DFT results

* NiPtRhW (space group I-4m2): PET-OMat-S (machine-learned potential) (remark: without LO-TO splitting) highest zone-center phonon frequency 220 cm⁻¹
* ordered Sn0.125Si0.875C (space group R3m): mTASK mean electron effective mass 0.46 electron masses
* ordered AlP0.75As0.25 (space group R3m), -1% isotropic strain within the (0001) plane: r2SCAN lowest optical phonon at the zone centre (negative if imaginary) 74.01 cm⁻¹, mean lattice thermal conductivity at 300 K 58.94 W/(m K), lattice thermal conductivity across the c axis at 300 K 70.38 W/(m K), mean lattice thermal conductivity at 300 K with a single isotope of each element 58.94 W/(m K)
* C2F4 (space group P2_1/c), at 4 GPa: LDA volume 9 Å³ per atom